Simulation summary

Calculations on Se on O's site in monoclinic HfO2 (P21/c) (on the O site with 3 Hf neighbours at a mean 2.08 Å, net spin 0 μB at charge 0 and 1 μB at charge -1) with HSE (remark: such energies were too low in their lab check) yield a vertical defect-to-conduction-band transition energy, initial charge -1 of 1.09 eV.